MoS₂ monolayer after replacement of 8.6 S/nm² with 2 O per S, 1.40 nm² cell / r²SCAN+rVV10 (remark: a rebuilt layer, which a real surface needn't reach; from a provisional projection) / mean ICOHP per O–Mo bond, added O with 3 Mo neighbours -3.91 eV / ICOBI bond index of the O–Mo bonds, averaged over added O with Mo coordination number 3 0.56